Simulation summary

[r2SCAN+rVV10] a-Zr-La-O (cation ratio Zr:La = 70:30) (remark: a learned potential made the glass): Cahill-Pohl minimum thermal conductivity at 300 K = 0.94 W/(m K), Cahill-Pohl minimum thermal conductivity at high temperature = 1.1 W/(m K), longitudinal speed of sound = 5.44 km/s, transverse speed of sound = 2.77 km/s
[r2SCAN+rVV10] amorphous germanium-antimony-selenium (13 at.% Ge, 46 at.% Sb and 41 at.% Se) (remark: a learned potential made the glass; this method failed its lab check; its conductivities tend to be low): Allen-Feldman thermal conductivity (600 K) = 0.153 W/(m K)
[r2SCAN+rVV10] amorphous Hf28.3Ti5O66.7 (remark: a learned potential made the glass): density = 8.782 g/cm³, Young's modulus = 154.048 GPa, mean coordination of the cations = 6.374, mean bond length = 2.086 Å, formation energy = -3.675 eV/atom
[r2SCAN+rVV10] amorphous Ba14.6Al14.2Hf11.8O59.4 (remark: a learned potential made the glass): density = 5.71 g/cm³
[r2SCAN+rVV10] amorphous B61C31N8 at 1.539 g/cm³ (remark: a learned potential made the glass): pressure = -4.2 GPa
[r2SCAN+rVV10] an amorphous solid of 21.0% Se, 79.0% Te by atoms (remark: a learned potential made the glass; this method failed its lab check; its conductivities tend to be low): Allen-Feldman thermal conductivity (600 K) = 0.150 W/(m K)
[r2SCAN with HSE06's shift] amorphous germanium-arsenic-selenium (35 at.% Ge, 26 at.% As and 39 at.% Se) (remark: a learned potential made the glass; this method failed a lab check: Tauc gap, between like materials): theoretical Tauc gap = 0.968 eV
[r2SCAN+rVV10] amorphous Hf20La7.3Ti7.3O65.5 (remark: a learned potential made the glass): harmonic heat capacity (500 K) = 0.374 J/(g K), harmonic heat capacity (600 K) = 0.386 J/(g K)